Simulation summary

We ran PET-OMat-S (machine-learned potential) on CHfN3Zr3 [No. 99] and found that its lowest optical phonon frequency at Γ (imaginary shown as negative) is 119.4 cm-1.

We ran EAM (force field) on Co4Ti5W [No. 123] and found that its lowest optical phonon frequency at Γ (imaginary shown as negative) is 67.87 cm-1.

We ran SevenNet-0 (machine-learned potential) on GeNiRuSi [No. 4] and found that its lowest optical phonon frequency at Γ (imaginary shown as negative) is 81.55 cm-1.

When AgGaOS [P21/c] is calculated with DFT (PBEsol), the lowest optical phonon frequency at Γ (imaginary shown as negative) is -28.08 cm-1.

When C4Ti2VW [No. 12] is calculated with PET-OMAD-S (machine-learned potential), the lowest optical phonon frequency at Γ (imaginary shown as negative) is 134.5 cm-1.

We ran DFT (PBEsol) on GeInN2Zr4 [No. 187] and found that its lowest optical phonon frequency at Γ (imaginary shown as negative) is 72.77 cm-1.

When Be2SSe4Zn3 [No. 8] is calculated with PET-MAD-S 1.6+D3(BJ) (machine-learned potential), the lowest optical phonon frequency at Γ (imaginary shown as negative) is 68.98 cm-1.

When H6LiNa2Rh [No. 225] is calculated with MACE-MPA-0 (machine-learned potential), the lowest optical phonon frequency at Γ (imaginary shown as negative) is 136.9 cm-1.

We ran rVV10 on At2Pb [No. 186] and found that its lowest optical phonon frequency at Γ (imaginary shown as negative) is 15.24 cm-1.

We ran PET-OMat-S (machine-learned potential) on CrRu5 [Cm] and found that its lowest optical phonon frequency at Γ (imaginary shown as negative) is 121.8 cm-1.

When Ge2IrLaSi [No. 107] is calculated with DFT (PBEsol), the lowest optical phonon frequency at Γ (imaginary shown as negative) is 101.5 cm-1.

When BaPtZn [No. 194] is calculated with DFT (PBEsol), the lowest optical phonon frequency at Γ (imaginary shown as negative) is 49.20 cm-1.